* Si(100)-(2×1) passivated with one H per dimer atom (two per dimer), etch step (*Si)2(*SiH)SiH + HF(g) → (*Si)2(*SiH)SiF + H2(g) (HF replacing H), 1.18 nm² surface cell: rev-vdW-DF2//r2SCAN+rVV10 (remark: r2SCAN+rVV10 missed its lab check on barriers) Ea from the adsorbed state 1.24 eV, transition state energy with respect to the separated reactants 1.05 eV, Ea,rev (from the adsorbed products) 2.08 eV, overall activation energy with desorption included, taken as the largest climb from any state to a later one 1.24 eV
* methylated amorphous SiO2 with 2.8 Si-CH3/nm² and 1.4 OH/nm² (model of SiOCH), reaction O-H* + Si(nBu)(OH)3 → O-Si(nBu)(OH)2* + H2O (Si(nBu)(OH)3 = butyltrihydroxysilane), 1.45 nm² supercell: HSE06-D3(BJ)//r2SCAN+rVV10 (remark: r2SCAN+rVV10 missed its lab check on barriers; one patch of a glass that a learned potential made; the slab may have a lower form) activation barrier relative to the adsorbed state 1.48 eV, ETS relative to the separated reactants 0.25 eV
* hydrogen-covered Si(001)-(2×1) surface, apart from the reaction site, with one germanium atom directly underneath that site, reaction Cl* + H* → HCl(g) (recombinative desorption) at the two atoms of one dimer (Si-Cl and Si-H), 2.36 nm² surface cell: r2SCAN+rVV10 (remark: this method missed its lab check on barriers; no saddle was found) activation energy barrier (Ea) 3.07 eV
* amorphous Al2O3 with 7.2 OH per 100 Å² of surface, reaction O-H* + Ru(cymene)(chd) → O-Ru(cymene)(chd·H)* (Ru(cymene)(chd) = (1,3-cyclohexadiene)(p-cymene)ruthenium), 1.11 nm² supercell: ωB97M-V//r2SCAN+rVV10 (remark: r2SCAN+rVV10 missed its lab check on barriers; a lower path may exist; crowded by its periodic images; includes a surface proton's move; one patch of a glass that a learned potential made; the saddle may be that of another motion; the slab has a lower form) activation barrier relative to the adsorbed state 0.98 eV
* β-Si3N4(0001) with 6.0 OH and 6.0 NH per nm², carrying the product of Ru(dmbd)(CO)3 → Ru(dmbd)(CO)2* + CO, reaction Ru(dmbd)(CO)2* + H2 → Ru(dmbd)(CO)(H2)* + CO, 1.50 nm² cell: rev-vdW-DF2//r2SCAN+rVV10 (remark: not checked against measurements; the adsorbed and transition states count from slightly different forms of the surface; the reference surface relaxed to a lower form; the slab has a lower form) activation barrier relative to the adsorbed state 1.67 eV
* amorphous HfO2 with 6.7 OH per 100 Å² of surface, reaction benzaldehyde → benzaldehyde* (bound by its C and its O), 1.19 nm² supercell: optB88-vdW//r2SCAN+rVV10 (remark: r2SCAN+rVV10 missed its lab check on barriers; one patch of a glass that a learned potential made) activation barrier relative to the adsorbed state 0.61 eV, ETS relative to the separated reactants -0.80 eV
* bare TiN(100), reaction [C5H7O2]* + Ru(chd)(CO)3 → [C5H7O2]Ru(chd)(CO)2* + CO (Ru(chd)(CO)3 = tricarbonyl(1,3-cyclohexadiene)ruthenium) at a full inhibitor layer of acetylacetone (enol) (bound by Hacac → C5H7O2* + ½ H2; 3.4 per nm²), less one molecule per cell,, 1.78 nm² cell: rev-vdW-DF2//r2SCAN+rVV10 (remark: not checked against measurements; from a constrained structure, not a true saddle; its electronic state is in doubt) activation barrier relative to the adsorbed state 2.64 eV
* otherwise H-covered Ge(001)-2×1 with its in-plane lattice constant strained by −3.0%, reaction Cl* + H* → HCl(g) (recombinative desorption) with one atom from each of two neighbouring top atoms that aren't dimerised (GeH-Cl and GeH-H), 2.41 nm² surface cell: HSE06-D3(BJ)//r2SCAN+rVV10 with a ωB97M-V cluster correction (remark: r2SCAN+rVV10 missed its lab check on barriers; a lower path may exist) activation energy barrier (Ea) 2.25 eV, activation energy of the reverse reaction starting from the adsorbed products 1.85 eV
* Mo(110) (clean surface), reaction SiMe3(NMe2) → SiC4H12N* + CH3* (SiMe3(NMe2) = (dimethylamino)trimethylsilane), 1.12 nm² supercell: r2SCAN+rVV10 (remark: this method missed its lab check on barriers) activation barrier relative to the adsorbed state 0.48 eV, ETS relative to the separated reactants -0.85 eV
* clean (110) surface of W, reaction GeH4 → GeH3* + H* (dissociative adsorption), 1.13 nm² surface cell: r2SCAN+rVV10 (remark: this method missed its lab check on barriers; no saddle was found) reaction barrier referenced to the starting point of the path 0.00 eV
* clean Si(001)-2x1, one subsurface Sb just under the site, reaction BH3(g) → BH2* + H* (dissociative adsorption) at the two atoms of one dimer (bare Si and bare Si), 2.36 nm² surface cell: HSE06-D3(BJ)//r2SCAN+rVV10 (remark: r2SCAN+rVV10 missed its lab check on barriers; a barrierless path may exist; its electronic state is in doubt) Ea from the adsorbed state 0.10 eV, ETS relative to separated reactants -1.92 eV, reverse activation barrier Ea(rev) 0.01 eV
* hydroxylated monoclinic ZrO2(-111) facet bearing 4.5 bridging OH groups per square nanometer, reaction Ru(tmm)(CO)3 → Ru(tmm)(CO)2* + CO (Ru(tmm)(CO)3 = tricarbonyl(trimethylenemethane)ruthenium), 1.33 nm² supercell: ωB97M-V//r2SCAN+rVV10 (remark: r2SCAN+rVV10 missed its lab check on barriers) activation barrier relative to the adsorbed state 1.51 eV, ETS relative to the separated reactants 0.69 eV
* otherwise bare β2(2×4)-reconstructed GaAs(001) surface, reaction PH2* → PH* + H* (decomposition of an adsorbed fragment; the group's H moves to a surface As atom that is three or more bonds from its site, and its P atom bonds to a surface Ga atom that is two bonds from its site) at a threefold atom at the trench's edge and the dimer atom that it bears (Ga-PH2 and As-H), 2.55 nm² surface cell: RPBE//r2SCAN+rVV10 (remark: r2SCAN+rVV10 missed its lab check on barriers) activation energy barrier (Ea) 1.08 eV, reverse activation barrier Ea(rev) 0.19 eV
* Ru(0001) (clean surface), reaction C6H15O3Si* + H2 → Si(nPr)(OMe)3 + H* at a full inhibitor layer of trimethoxy(propyl)silane (bound by Si(nPr)(OMe)3 → SiC6H15O3* + ½ H2; 1.9 per nm²), 1.57 nm² supercell: r2SCAN+rVV10 (remark: this method missed its lab check on layers' densities and losses; a barrierless path may exist; a higher saddle may lie on the way; the adsorbed molecule has a nearly broken bond; the reference surface relaxed to a lower form) activation barrier relative to the adsorbed state 0.00 eV
* otherwise bare Si(001)-2×1 with one P atom in the nearest like top site that isn't bonded to the site, reaction BH2* → BH* + H* (decomposition of an adsorbed fragment; the group's H moves to a surface Si atom that is three or more bonds from its site, and its B atom bonds to a surface Si atom that is two bonds from its site) at the two atoms of one dimer (Si-BH2 and Si-H), 2.36 nm² surface cell: rev-vdW-DF2//r2SCAN+rVV10 (remark: r2SCAN+rVV10 missed its lab check on barriers; a bare dimer is flat rather than buckled in some state; its electronic state is in doubt; the surface rearranged as it relaxed) activation energy barrier (Ea) 1.78 eV, reverse activation barrier Ea(rev) 2.01 eV
* MgCl2 surface with (10-14) orientation, ligand transfer Cl* + Hacac → acac* + HCl, which hands acac to a top Mg atom (originally bonded to 5 Cl), 1.56 nm² surface cell: rev-vdW-DF2//r2SCAN+rVV10 (remark: r2SCAN+rVV10 missed its lab check on barriers; a higher saddle may lie on the way; a lower path may exist; the saddle may be that of another motion) Ea from the adsorbed state 1.47 eV, transition state energy with respect to the separated reactants 0.33 eV, Ea,rev (from the adsorbed products) 0.12 eV
* clean (111) surface of Pt, reaction SiMe3* → SiMe2* + Me* (further dissociation; following SiMe3(NMe2) → SiMe3* + NMe2*; the grafted Si is bonded to one Pt of the surface), 1.07 nm² surface cell: RPBE//r2SCAN+rVV10 (remark: not checked against measurements; its electronic state is in doubt) reaction barrier referenced to the starting point of the path 0.72 eV, reverse activation barrier Ea(rev) 0.29 eV
* α-AlF3 (01-12) surface with one additional AlF3 unit on it, ligand transfer F* + GaCl3 → Cl* + GaFCl2, which hands Cl to the added Al atom (originally bonded to 5 F), 1.92 nm² surface cell: HSE06-D3(BJ)//r2SCAN+rVV10 (remark: r2SCAN+rVV10 missed its lab check on barriers; a higher saddle may lie on the way; a lower path may exist; the barrier may be largely the molecule's release from another site) Ea from the adsorbed state 2.00 eV, transition state energy with respect to the separated reactants 0.11 eV, Ea,rev (from the adsorbed products) 0.99 eV, overall activation energy with desorption included, taken as the largest climb from any state to a later one 2.53 eV
* otherwise clean (2×1)-Si(001) with a lone C atom right below the active site, reaction GeH3* → GeH2* + H* (decomposition of an adsorbed fragment; the group's H moves to a surface Si atom that is three or more bonds from its site, and its Ge atom bonds to a surface Si atom that is two bonds from its site) at the two atoms of one dimer (Si-GeH3 and Si-H), 2.36 nm² surface cell: HSE06-D3(BJ)//r2SCAN+rVV10 (remark: r2SCAN+rVV10 missed its lab check on barriers; other bonds change too) activation energy barrier (Ea) 0.70 eV, reverse activation barrier Ea(rev) 2.29 eV
* amorphous SiBCN with 8% H (modelled as Si28B24N54C8H10), reaction B-N + HF → B-F + H-N of one molecule with one B-N bond, at the bond with the lowest transition state found: r2SCAN on r2SCAN+rVV10 geometries (remark: barely checked against measurements; the glass is a bond-switching model; this glass's gap and easiest reactions may be those of defects; probably about 0.2 eV too low, to judge by coupled cluster on molecules; the molecule may have easier ways to react; the attacked bond doesn't fully break) barrier height from the molecule's lowest-energy configuration adjacent to the bond 0.13 eV
* Co(0001) bearing 4.8 terrace Br per nm², etch step *CoBr + *Br → CoBr2(g) (the Co is an adatom, and takes Br from the terrace), 0.84 nm² surface cell: RPBE//r2SCAN+rVV10 (remark: not checked against measurements) forward activation energy 0.05 eV
* Cu(100) bearing 1.0 terrace I per nm², etch step *Cu + *I → CuI(g) (the Cu is an adatom, and takes I from the terrace), 1.01 nm² surface cell: rev-vdW-DF2//r2SCAN+rVV10 (remark: not checked against measurements; a higher saddle may lie on the way) forward activation energy 0.18 eV, Ea,rev (from the adsorbed products) 0.08 eV, overall activation energy with desorption included, taken as the largest climb from any state to a later one 3.06 eV